Simulation summary

AlYN2 (11-20) surface (P3m1, no. 156), 3.4 Å thick | DFT (PBE) | computed E_g 1.8 eV